DFT results

According to r²SCAN ΔSCF on r²SCAN+rVV10 geometries, a surface Ga atom (bonded to 3 N, and to N of the adsorbate; level with the adsorbate-free surface's top heavy atom; Ga-N 1.92 to 1.96 Å, Ga-adsorbate N 1.96 Å) beside intact adsorbed Ti(NMe2)4 on clean GaN(10-10) (coverage 1.01 per nm²) (remark: its lab check passed, but had no case like this; partly dissociated, with a bond stretched by over 18%) has a Ga 2p3/2 CLS relative to the substrate component of 0.39 eV, an initial-state component of the Ga 2p3/2 binding energy shift with respect to the substrate line of 0.37 eV and a final-state term of ΔEB(Ga 2p3/2) relative to the substrate peak of 0.02 eV.